Calculated properties

Calculations on the etch step *IrF3 + *F → IrF4(g) (the Ir is an adatom, and takes F from the terrace) on (111) surface of iridium carrying 3.9 F per nm² on the terrace (lateral cell area of 1.02 nm²) with rev-vdW-DF2//r2SCAN+rVV10 (remark: not checked against measurements) yield a reaction energy (to the adsorbed products, before desorption) of 0.54 eV and a reaction energy (to the adsorbed product in its lowest form found) of 0.46 eV.